Computed values

ruthenium metal (space group P6_3/mmc, No. 194), surface step with line direction [-12-10] on the (10-10) plane, unreconstructed, terrace ending in a close pair of planes, one layer high, from the vicinal (40-41) surface with terraces 16.9 Å wide, second lowest-energy edge termination in PBEsol, whose least coordinated atom is Ru with 6 neighbours by GGA-PBEsol (remark: such dipoles came out smaller than the few measured ones) -> step dipole moment per period (positive if it lowers the work function) 0.298 D
titanium mononitride (space group Fm-3m, No. 225), step B, running along a close-packed row and exposing a triangular microfacet, on the nitrogen-terminated (111) surface, unreconstructed, one layer high, from the vicinal (221) surface with terraces 8.6 Å wide, lowest-energy edge termination in PBEsol at midway chemical potentials, whose least coordinated atom is N with 3 neighbours, with 0.67 fewer N atoms per period than the crystal and its terraces would have by LDA on rescaled PBEsol geometries (remark: such dipoles came out smaller than the few measured ones) -> step dipole moment per period (positive if it lowers the work function) 1.496 D
RuAl (space group Pm-3m), step along [001] on the (110) surface, unreconstructed, one layer high, from the vicinal (430) surface with terraces 14.7 Å wide, second lowest-energy edge termination in PBEsol at midway chemical potentials, whose least coordinated atom is Ru with 8 neighbours, with 0.5 fewer Al atoms per period than the crystal and its terraces would have by GGA-PBEsol (remark: such dipoles came out smaller than the few measured ones) -> step dipole moment per period (positive if it lowers the work function) 0.146 D
molybdenum disilicide, surface step with line direction [001] on the (110) plane, C11b structure, unreconstructed, one layer high, from the vicinal (310) surface with terraces 4.5 Å wide by RPBE on rescaled PBEsol geometries (remark: such dipoles came out smaller than the few measured ones) -> step dipole moment per period (positive if it lowers the work function) -0.428 D
Cu (space group Fm-3m), B step (close-packed, with a triangular microfacet) on the (111) surface, unreconstructed, one layer high, from the vicinal (331) surface with terraces 5.1 Å wide by r2SCAN+rVV10 on rescaled PBEsol geometries (remark: such dipoles came out smaller than the few measured ones) -> step dipole moment per period (positive if it lowers the work function) 0.147 D
cobalt disilicide, non-close-packed step running along [11-2] on the (111) surface, fluorite structure, unreconstructed, terrace ending in a whole Si-Co-Si layer, one layer high, from the vicinal (375) surface with terraces 9.4 Å wide, lowest-energy edge termination in PBEsol at midway chemical potentials, whose least coordinated atom is Si with 5 neighbours, with 1 more Si atom per period than the crystal and its terraces would have by RPBE on rescaled PBEsol geometries (remark: such dipoles came out smaller than the few measured ones) -> step dipole moment per period (positive if it lowers the work function) 0.275 D
Mo (space group Im-3m), step along [1-11] on the (110) surface, unreconstructed, one layer high, from the vicinal (5 4 -1) surface with terraces 11.5 Å wide by GGA-PBEsol (remark: such dipoles came out smaller than the few measured ones) -> step dipole moment per period (positive if it lowers the work function) 0.156 D
metallic rhodium (space group Fm-3m, No. 225), {100}-microfaceted close-packed step (A step) on the (111) surface, unreconstructed, one layer high, from the vicinal (223) surface with terraces 10.8 Å wide by GGA-PBEsol (remark: such dipoles came out smaller than the few measured ones) -> step dipole moment per period (positive if it lowers the work function) 0.151 D
Ir (space group Fm-3m), B step (close-packed, with a triangular microfacet) on the (111) surface, unreconstructed, one layer high, from the vicinal (775) surface with terraces 14.9 Å wide by RPBE on rescaled PBEsol geometries (remark: such dipoles came out smaller than the few measured ones) -> step dipole moment per period (positive if it lowers the work function) 0.108 D
nickel disilicide, {100}-microfaceted close-packed step (A step) on the (111) surface, fluorite structure, unreconstructed, terrace ending in a whole Si-Ni-Si layer, one layer high, from the vicinal (112) surface with terraces 8.8 Å wide, lowest-energy edge termination in PBEsol at midway chemical potentials, whose least coordinated atom is Si with 5 neighbours, stoichiometric by LDA on rescaled PBEsol geometries (remark: such dipoles came out smaller than the few measured ones) -> step dipole moment per period (positive if it lowers the work function) -0.300 D
nickel monoaluminide (space group Pm-3m, No. 221), surface step with line direction [1-10] on the (110) plane, unreconstructed, one layer high, from the vicinal (2 2 -1) surface with terraces 5.7 Å wide, second lowest-energy edge termination in PBEsol at midway chemical potentials, whose least coordinated atom is Ni with 7 neighbours, with 0.5 fewer Al atoms per period than the crystal and its terraces would have by GGA-PBEsol (remark: such dipoles came out smaller than the few measured ones) -> step dipole moment per period (positive if it lowers the work function) 0.097 D